Simulation summary

With DFT (PBE), we obtain for the B2 AlPd(110) surface (d_slab = 8.6 Å) a vacuum work function of 4.70 eV.
With DFT-LDA, we obtain for the hexagonal lanthanum oxysulfide(10-11) surface [P-3m1] (d_slab = 9.3 Å) (remark: doubtful: it includes the strain energy of another functional's geometry) a surface formation energy of 0.75 J/m².
With DFT (PBE), we obtain for vacancy-ordered double perovskite cesium hexachlorogermanate a unit-cell edge length a of 10.58 angstrom. In the lab, it shows a = 10.23 Å (K2PtCl6 type).
Calculations on a neutral Cl-on-Sn antisite in vacancy-ordered double perovskite Rb2SnCl6 [Fm-3m] (36-atom cell) with DFT (PBEsol) yield a net spin magnetisation per cell of 0.998 μ_B and a largest on-site spin moment of 0.291 μ_B.
With r2SCAN+SOC, we obtain for the (10-10) surface of MgYAg [P-62m] (19.6 Å film) a DOS near EF (about ±0.2 eV) of 0.878 states/eV per atom.
Calculations on a K-on-Cs substitution (KCs) in tetragonal Pb2CsBr5 [I4/mcm] (1/4 substitution) with DFT (PBE) yield a unit-cell edge length a of 8.583 angstrom, a c of 15.83 angstrom, an average distance from the dopant site to its 10 nearest neighbors of 3.756 angstrom and a volumetric strain based on volume per atom of -1.886 %.
Calculations on the ordered InP0.2As0.6Sb0.2(11-20) surface [R3m] (d_slab = 6.5 Å) with DFT (PBEsol) yield a conduction band minimum below the vacuum level of 4.56 eV.
Calculations on the (110) surface of rock-salt CaTe [Fm-3m] (8.9 Å film) with PET-OMat-S (machine-learned potential) yield a surface formation energy of 0.57 J/m².
With WC, we obtain for the yttrium oxide(0001) surface [R-3c] (d_slab = 7.5 Å) (remark: doubtful: it includes the strain energy of another functional's geometry) a surface formation energy of 1.55 J/m². In experiments on Y2O3 (cubic, Ia-3), the mean surface energy is 1.66 J/m² (surface enthalpy).
With r2SCAN meta-GGA, we obtain for the TiHf2CN2(010) surface [Imm2] (d_slab = 6.8 Å) (remark: doubtful: it includes the strain energy of another functional's geometry) a surface formation energy of 1.68 J/m².
With DFT-LDA, we obtain for Ge2Sb2Se5 [P-3m1] a G_Hill of 35.83 GPa, a VRH Young's modulus of 87.40 GPa, an elastic stiffness c11 of 114.6 GPa, an elastic stiffness c12 of 27.64 GPa, an elastic stiffness c13 of 31.90 GPa and an elastic stiffness c33 of 67.68 GPa.
With r2SCAN meta-GGA, we obtain for CoScSi [Pnma] a DOS near EF (about ±0.4 eV) of 0.492 states/eV per atom.